Within r2SCAN, SiC (carborundum) (space group P-6m2, No. 187) (remark: doubtful: it includes the strain energy of another functional's geometry) is found to have a relative total energy (P63mc phase taken as zero) of 1480 meV per atom.
Within r2SCAN, wurtzite zinc(II) sulfide (space group P6_3mc, No. 186) (started as wurtzite) (remark: doubtful: it includes the strain energy of another functional's geometry) is found to have a relative total energy (P63mc phase taken as zero) of 1.66 meV per atom.